Simulation summary

| formula | space group | system | method | result |
|---|---|---|---|---|
| MnZnSeS | P3m1 | superlattice with a 4 + 4 repeat | DFT (PBE) | magnetization M 1.2 μB per atom |
| BiSbSe2Te | - | isolated sheet, parallel bilayer, Se-on-Te stacking | r2SCAN+rVV10 | valence band maximum below the vacuum level 5.6 eV |
| ordered Mg0.5Zn0.5O | P-4m2 | - | SevenNet-l3i5 (machine-learned potential) | formation energy from the elements -2.0 eV per atom |
| GaAlSc2O6 | R3 | - | MACE-MPA-0 (machine-learned potential) | isotropic shear modulus μ (Hill approximation) 87.39 GPa; Young's modulus (Voigt–Reuss–Hill average) 224.7 GPa; elastic stiffness coefficient c11 336.1 GPa; elastic stiffness coefficient c12 156.0 GPa; elastic stiffness coefficient c13 97.03 GPa; elastic stiffness coefficient c33 240.9 GPa |